Crystal & Symmetry & Functional & Magnetic moment [Bohr magnetons per atom] \\
\hline
Ni7SnAs2 & I4/mmm & r2SCAN & 0.00 \\